DFT results

Calculations on tetragonal SbAs₂P (#99) with r²SCAN yield a computed Eg^SOC of 0.00 eV. Calculations on tetragonal SmCoSi (#129) with r²SCAN yield a plasma energy ħω_p of 2.31 eV, a Fermi velocity vF (rms) of 3.18 ×10⁵ m/s, an interconnect figure of merit ρλ of 33.0 ×10⁻¹⁶ Ω m², a min. plasma freq. of 1.82 eV, a highest plasma frequency ωp in any direction of 2.52 eV and a best-axis ρλ of 28.7 ×10⁻¹⁶ Ω m².